Simulation summary

ωB97M-V//ωB97X-D3(BJ) predicts that SiH(CH<sub>3</sub>)<sub>3</sub> + SiCl<sub>2</sub> → CH<sub>3</sub>SiH(CH<sub>3</sub>)SiCl<sub>2</sub>CH<sub>3</sub> (insertion, gas phase) (remark: this method missed its lab check on activation energies) has an activation enthalpy at 298 K (from separated reactants, singlet path) of 105.9 kJ/mol. HSE06 hybrid DFT predicts that a gallium vacancy defect adjacent to a tin atom occupying a gallium lattice site in wurtzite gallium nitride (space group No. 186) (charge +1, spin 3/2, about Cs symmetry, nucleus: N with 3 Ga at 1.93 to 1.95 Å, 3.63 Å from the atom with the most spin) (remark: the ground state is unsure) has a principal ¹⁴N hyperfine value (smallest in size) of -1.11 MHz, a principal ¹⁴N hyperfine value (middle in size) of -1.11 MHz, a principal ¹⁴N hyperfine value (largest in size) of 37.5 MHz and a core-polarization part of the isotropic ¹⁴N hyperfine coupling of -13.1 MHz. binary-encounter-Bethe (BEB) theory on G0W0 levels//ωB97X-D3(BJ) predicts that gaseous BCl(OtBu) (name: (tert-butoxo)chloroboron) (remark: this method missed its lab check) has a peak total electron-impact ionization cross section of 18.0 Å². HSE06 ΔSCF predicts that an added F atom (bonded to 3 Al at 1.92 to 2.08 Å; 1.3 Å into the amorphous Al2O3 from the interface) at W on Ga's site with added F (charge +2; at the interface) in a stack of a-Al<sub>2</sub>O<sub>3</sub> on a-InGaZnO<sub>4</sub> (remark: atoms' shifts narrowly missed their lab check; one small model of the interface; includes a wider rearrangement of the stack; atoms move off their sites) has a core-level F 1s binding energy (on a scale that puts the mean O 1s line of the amorphous Al2O3 at 531 eV, calibrated to one measured line of each element) of 686.66 eV. HSE06 ΔSCF on r2SCAN geometries predicts that Mg on Zr's site next to Y on Zr's site in monoclinic ZrO2 (space group P21/c) (charge -1, atom: Mg with 7 O at 2.04 to 2.30 Å, part of the defect) (remark: such values missed their lab check, which had only other elements; the frozen core may make Mg's shifts 10 to 20% too large) has a core-level Mg 2p binding-energy shift (relative to Mg on Zr's site at charge -2) of 0.40 eV. HSE06 hybrid DFT gives an antimony atom occupying a nitrogen lattice site in wurtzite aluminum nitride (space group No. 186) (charge -1, spin 1/2, about Cs symmetry, nucleus: N with 4 Al at 1.86 to 1.93 Å, 1.93 Å from the atom with the most spin) a net p spin on the atom (in its PAW sphere) of 0.017 electrons. HSE06 hybrid DFT predicts that Cr on Ga's site in zinc-blende GaP (space group F-43m) (charge 0, spin 3/2, about C3v symmetry, nucleus: Ga with 4 P at 2.35 to 2.36 Å, 3.81 Å from the atom with the most spin, mean of 3 alike) (remark: the isotropic part lacks core polarization) has a principal ⁶⁹Ga hyperfine value (smallest in size) of 10.4 MHz, a principal ⁶⁹Ga hyperfine value (middle in size) of 10.8 MHz and a principal ⁶⁹Ga hyperfine value (largest in size) of 11.3 MHz. r2SCAN+rVV10 gives a single N adatom on bare InP(110) (remark: not checked against measurements; one such structure, met by chance) an adsorption energy from the free atom, once it has entered or rearranged the surface of -3.266 eV. ωB97M-V//ωB97X-D3(BJ) gives the gas-phase dissociation Ru(vtms)(CO)4⁻ → Ru(CO)4⁻ + SiMe3(vinyl) (vtms: vinyltrimethylsilane) (remark: not checked against measurements) a dissociation energy at 0 K of 0.23 eV. HISS gives a titanium atom occupying a lanthanum lattice site in hexagonal lanthanum oxide (spin-polarized, total moment 0 μB at charge state -1 and 1 μB at charge state -2) (remark: the spin is unsure; a lower electronic state was found; such values missed their lab check) a vertical photoionization energy (electron release from charge -2) of 1.59 eV. ωB97M-V/SMD//B3LYP-D4 predicts that the first transition state in the aqueous cleavage of the Sn-O bond of Sn(OH)3-OSn(OH)2CH3 (a cluster model of a tin-oxo resist) by HF (3 further explicit waters, etchant at 1 mol/L, a path on which the metal first binds the new group; at this point: Sn-F forms and H transfer) has a Sn-O Wiberg bond order (bond to the leaving group) of 0.38, an intrinsic atomic orbital charge on the central Sn of 1.97 e, an intrinsic atomic orbital charge on the leaving O of -0.84 e and a Sn-F Wiberg bond order (forming bond) of 0.04. ωB97M(2) with measured sublimation enthalpies gives conversion of one MoCl<sub>4</sub>(g) with 2 BH<sub>3</sub>(g) to Mo(s), releasing 2 BHCl<sub>2</sub>(g) and 2 H<sub>2</sub>(g) (remark: the same calculation in ωB97M-V missed its lab check) a reaction enthalpy at 298 K of -3.70 eV. LAK on r2SCAN geometries predicts that a Ga atom (bonded to 4 O; 2.08 Å from the defect) at an O vacancy (charge +2; the missing O was bonded to 3 Ga; nearest metals Ga at 1.9 Å, Ga at 2.1 Å, Ga at 2.4 Å, Ga at 3.3 Å and Ga at 3.3 Å) in amorphous In-Ga-Zn oxide (In:Ga:Zn = 1:3:2) (remark: such values missed their lab check; a learned potential made the glass; includes a lasting rearrangement of the glass) has a quadrupole coupling C_Q of ⁷¹Ga of 29.4 MHz. HSE06 ΔSCF on r2SCAN+rVV10 geometries gives a surface Hf atom (bonded to 6 O, and to Cl of the adsorbate; 1.2 Å below the adsorbate-free surface's top heavy atom) beside intact adsorbed Cl2 on hydroxylated monoclinic HfO2(001), with 7.6 bridging OH per nm² (coverage 0.95 per nm²) (remark: its lab check passed, but had no case like this; its calibration, in a metal, may not carry over; less sure for a transition metal in a compound) a core-level Hf 4f7/2 binding energy (from the vacuum level of the adsorbate-free surface, calibrated to one measured line) of 21.45 eV. r2SCAN+rVV10//rev-vdW-DF2 predicts that atomic H adsorbed on Si-terminated MnP-type RhSi(011) (axes b < a < c) precovered with 10.1 Si per nm² (1.58 nm² cell) (remark: the same calculation in rev-vdW-DF2 missed its lab check on clean surfaces; the surface itself rearranges; the search may have missed a lower arrangement of the layer) has a formation energy (against H2(g)) of -0.60 eV and a change in adsorption energy from the clean surface (positive if weaker) of -0.22 eV. rev-vdW-DF2 gives the band of the rock of CH3 bonded to Al (the lower in wavenumber of 2 such; 2 modes per cell) at the reacting site after the step Si-H* + AlMe3 → Si-AlMe2* + CH4 on H-passivated Si(100)-2×1 surface made up of H–Si–Si–H dimers (in-plane cell area of 1.2 nm²) (remark: the product may have lower forms) a harmonic wavenumber (intensity-weighted mean) of 637 cm-1. ωB97X-D3(BJ) gives the gas-phase ligand exchange Ir(acac)(cod) + TiCl4 → Ir(cod)Cl + Ti(acac)Cl3 (acac: acetylacetonate, cod: 1,5-cyclooctadiene) a reaction entropy at 298 K and 1 bar of 34.3 J/(mol K) and a zero-point contribution to the reaction enthalpy of -2.4 kJ/mol. optB88-vdW//rev-vdW-DF2 predicts that the reaction CH3CH2CH* → CH3CH2C* + H* on Mo/Si-terminated tetragonal MoSi2(110) (remark: not checked against measurements) has a reaction energy (each species adsorbed separately) of -0.41 eV. r2SCAN+rVV10//rev-vdW-DF2 predicts that the reaction TaBr<sub>5</sub>* → TaBr<sub>4</sub>* + Br* on Si-terminated TaSi<sub>2</sub>(10-12) precovered with 3.9 N(CH<sub>3</sub>)<sub>2</sub> per nm² (in-plane cell area 1.53 nm²) (remark: the same calculation in rev-vdW-DF2 missed its lab check on clean surfaces' barriers; the surface itself rearranges) has an energy of the transition state relative to the gas-phase reactant of -0.38 eV. optB88-vdW on rev-vdW-DF2 geometries gives an ordered monolayer of the thiol C2H6S (R-SH → RS* + ½ H2, R = ethyl) on bare (111)-oriented rhodium surface (Γ = 4.02 molecules nm⁻², 1/cell) (remark: this kind of calculation missed its lab check; such changes were mostly too negative; noisy by about 0.05 eV) a change in work function on coating of -1.58 eV. optB88-vdW on rev-vdW-DF2 geometries gives an ordered monolayer of the amine C6H7N (R-NH2 → RNH2*, R = phenyl) on bare (100)-oriented copper surface (Γ = 4.51 molecules nm⁻², 2/cell) (remark: not checked against measurements; not every molecule is bonded to the surface) a reaction energy per molecule (from the uncoated surface and the gas, negative if favourable) of -1.08 eV. transition-state theory on r2SCAN+rVV10 gives the reaction Si-H + HBr → Si-Br + H2 of one molecule with one Si-H bond in Si<sub>40</sub>C<sub>44</sub>H<sub>60</sub> model of a-SiC:H at 42 at% H (one representative 1.49 Å bond, attacked Si coordinated by 2 H and 2 C, leaving H by 1 Si) (remark: not checked against measurements; the glass is a bond-switching model; no tunnelling or back reaction) a log10 of the prefactor in s⁻¹ (including the zero-point term, 25 °C) of 13.0, a log10 of the rate constant in s⁻¹ (once the molecule is beside the bond, 400 °C) of 4.5, a log10 of the rate per bond in s⁻¹ (in equilibrium with the gas at 1 bar, 400 °C) of -6.1, a log10 of the prefactor in s⁻¹ (including the zero-point term, 400 °C) of 12.9, a log10 of the rate constant in s⁻¹ (once the molecule is beside the bond, 900 °C) of 8.1 and a log10 of the rate per bond in s⁻¹ (in equilibrium with the gas at 1 bar, 900 °C) of -0.9. r2SCAN+rVV10 gives the reaction Br* + H* → HBr(g) (recombinative desorption) at the two atoms of the upper terrace's last dimer (Ge-Br and Ge-H) on otherwise clean Si(001)-(2×1) with rebonded SB step edges (A = 4.73 nm² per surface cell) (remark: a structure isn't fully relaxed; the steps were kept buckled, though a level form with spins is lower in some methods) a zero-point correction to the reaction energy (to the separated products) of -0.07 eV. r2SCAN on r2SCAN+rVV10 geometries predicts that the reaction Si-O + H2S → Si-SH + H-O of one molecule with one Si-O bond in carbon-doped oxide (SiCOH) with one CH3 for every three Si (amorphous Si<sub>30</sub>C<sub>10</sub>O<sub>55</sub>H<sub>30</sub> model) (single typical site: bond length 1.6 Å, Si under attack with 4 O neighbors, departing O with 2 Si neighbors and a bond angle of 145°) (remark: the same calculation in r2SCAN+rVV10 missed its lab check on reaction energies; the glass is a bond-switching model) has a reaction energy (from the free gas and the empty glass, negative if favourable) of 1.60 eV.